Calculations on tetragonal Mo2La2N5 [P4/mmm, #123] with r2SCAN meta-GGA yield an electrons per atom (filled shells, N 2p) of 4.0 and a band centre from the Fermi level (filled shells, N 2p) of -3.97 eV.
With r2SCAN meta-GGA, we obtain for the 121Sb Mössbauer spectrum of LaZnSbO [P4/nmm] an isomer shift against InSb (Sb) of 0.89 mm/s, a quadrupole coupling (Sb) of -1.04 mm/s, a field gradient Vzz (Sb) of 2.38 ×10²¹ V/m² and a field gradient's asymmetry (Sb) of 0.00.
Calculations on orthorhombic CuSm2CsSe4 [Cmcm, #63] with r²SCAN+rVV10 yield a distance to the next valence band of 0.00 eV.
With r²SCAN+rVV10, we obtain for rhombohedral In3Se4 [R-3m, #166] a bulk modulus of 41 GPa.